At the harmonic transition-state theory on optB88-vdW//rev-vdW-DF2 level, the reaction NiCp(NO)* → Ni(NO)* + (Cp)* on Ni-terminated δ-Ni2Si(100) (axes b < a < c) precovered with 22.9 Ni per nm² (1.05 nm² cell) (remark: the same calculation in rev-vdW-DF2 missed its lab check on clean surfaces' barriers; the saddle has no imaginary mode on a rigid slab; may be too fast, as any rise to the separated fragments isn't counted) shows a log10 of the forward rate constant in s⁻¹ (200 °C) of 11.5, a log10 of the forward rate constant in s⁻¹ (300 °C) of 11.8, a log10 of the forward rate constant in s⁻¹ (400 °C) of 12.0 and a log10 of the reaction probability per collision from the gas (300 °C) of 0.0. At the harmonic transition-state theory on optB88-vdW//rev-vdW-DF2 level, CH3CH2I* → CH2CH2I* + H* on Mo(110) already carrying 3.6 × 10¹⁴ PF3/cm² (1.12 nm² cell) (remark: the same calculation in rev-vdW-DF2 missed its lab check on clean surfaces' barriers; the saddle is mainly another motion than the bond's breaking; further bonds break past the saddle) shows a log10 of the forward rate constant in s⁻¹ (200 °C) of 9.9, a log10 of the forward rate constant in s⁻¹ (300 °C) of 10.3, a log10 of the forward rate constant in s⁻¹ (400 °C) of 10.6 and a log10 of the backward rate constant in s⁻¹ (300 °C, per site at unit coverages) of 7.9. According to harmonic transition-state theory on optB88-vdW//rev-vdW-DF2, CO2* → CO* + O* on Al/Cu-terminated η2-CuAl(001) (axes b < c < a) (remark: the same calculation in rev-vdW-DF2 missed its lab check on barriers) has a log10 of the forward rate constant in s⁻¹ (200 °C) of 5.0, a log10 of the forward rate constant in s⁻¹ (300 °C) of 6.5, a log10 of the forward rate constant in s⁻¹ (400 °C) of 7.6, a log10 of the backward rate constant in s⁻¹ (300 °C, per site at unit coverages) of 6.0 and a log10 of the reaction probability per collision from the gas (300 °C) of 0.0. According to harmonic transition-state theory on r²SCAN+rVV10//rev-vdW-DF2, H atom transfer from adsorbed CH3CH(CH3)NCH to the Al-terminated NiAl(100) surface, leaving CH3C(CH3)NCH* (remark: the same calculation in rev-vdW-DF2 missed its lab check on barriers) has a log10 of the forward rate constant in s⁻¹ (200 °C) of 2.7, a log10 of the forward rate constant in s⁻¹ (300 °C) of 4.5, a log10 of the forward rate constant in s⁻¹ (400 °C) of 5.7 and a log10 of the backward rate constant in s⁻¹ (300 °C, per site at unit coverages) of 7.4.